amorphous Ga-Zn oxide (Ga:Zn = 5:1), Ga atom (bonded to 5 O; 3.78 Å from the defect) at an O vacancy (charge 0; the missing O was bonded to 2 Ga and 1 Zn; nearest metals Ga at 1.6 Å, Ga at 1.7 Å, Zn at 2.6 Å, Ga at 3.0 Å and Ga at 3.3 Å) by DFT (r2SCAN) (remark: such values missed their lab check; a learned potential made the glass) -> ⁷¹Ga quadrupolar coupling constant C_Q 19.0 MHz, η_Q 0.82
amorphous Ga-Zn oxide (Ga:Zn = 2:1), Ga atom (with a share of the trapped electrons; neighbours O at 1.84, 1.91 and 2.28 Å; nearest metal Zn at 2.36 Å; 3.2 Å from the defect) at interstitial H (charge -1; as a hydroxyl; nearest metals Ga at 2.4 Å, Zn at 2.5 Å, Zn at 2.6 Å, Zn at 2.6 Å and Ga at 2.7 Å) by LAK on r2SCAN geometries (remark: such values missed their lab check; a learned potential made the glass; metals trap two of the electrons; includes a lasting rearrangement of the glass) -> ⁷¹Ga quadrupolar coupling constant C_Q 43.6 MHz, η_Q 0.86
amorphous In-Ga oxide (In:Ga = 1:5), Ga atom (bonded to 5 O; 3.84 Å from the defect) at an O vacancy (charge +2; the missing O was bonded to 3 Ga; nearest metals Ga at 1.6 Å, Ga at 2.0 Å, Ga at 2.1 Å, In at 2.9 Å and Ga at 3.6 Å) by HSE06 on r2SCAN geometries (remark: such values missed their lab check; a learned potential made the glass) -> ⁷¹Ga quadrupolar coupling constant C_Q 14.0 MHz